{"formula": "Si: silicon with 1 C, 1 P and 1 H added, and 1 Si removed, in charge state +2, structure 597d4f", "xc": "DFT (r2SCAN)", "energy from the start [eV]": 0.02}
{"formula": "HfO2: polar orthorhombic HfO2 with 2 Si and 2 H added, and 2 Hf removed, structure 80146b", "xc": "PBEsol", "energy from the start [eV]": -2.39}